Computed values

| Formula | Space group | Method | Elastic stiffness constant C44 [GPa] | Voigt-Reuss-Hill Poisson ratio ν_VRH | Polycrystalline longitudinal sound velocity [km s⁻¹] | Transverse sound velocity vt of the polycrystalline aggregate [km s⁻¹] | Debye temperature from elastic wave velocities [K] |
|---|---|---|---|---|---|---|---|
| NbV4N5 | R-3m | MACE-MPA-0 (machine-learned potential) | 129.2 | 0.339 | 7.728 | 3.813 | 612.9 |